Compound & Symmetry & Case & Method & Result \\
\hline
SnCd2Se2Te & P3m1 & at 4.5 GPa & PBEsol & calculated band gap 0.00 eV \\
Sn2Sr & No. 212 & - & PBE & density 5.068 g/cm³; mean distance to the nearest neighbour 3.092 Å; lattice constant a 7.524 Å; mean distance from the Sn site to its 3 nearest neighbours 2.875 Å \\
MoReS6W & - & two-dimensional (2D) nanosheet, uniaxial strain ε_yy = -1.2%, y in-plane and ⊥ shortest lattice vector & PET-OMat-S (machine-learned potential) & energy relative to the unstrained cell 1.511 meV/atom; uniaxial stress, positive in tension -1.417 N/m \\
O3SnZr & No. 221 & - & RPBE & Poisson's ratio (Hill average) 0.290; longitudinal speed of sound in a polycrystal 6.483 km/s; transverse speed of sound in a polycrystal 3.524 km/s; elastic Debye temperature 476.5 K \\
AuCoInZr & No. 99 & - & PET-OMat-S (machine-learned potential) & lowest optical phonon at the zone centre (negative if imaginary) 65.01 cm⁻¹ \\
GaIn3Se4 & No. 65 & under uniaxial strain of +3% in the [001] direction, other dimensions fixed & PBEsol & calculated band gap 0.00 eV \\
ScInN2 & Cmmm & - & PET-OMat-S (machine-learned potential) & transverse speed of sound in a polycrystal 4.141 km/s; elastic Debye temperature 592.6 K \\
As2Ga3P & No. 44 & uniaxial [001] strain of -0.75% & GFN1-xTB (tight binding) & energy relative to the unstrained cell 0.247 meV/atom; uniaxial stress, positive in tension -0.449 GPa \\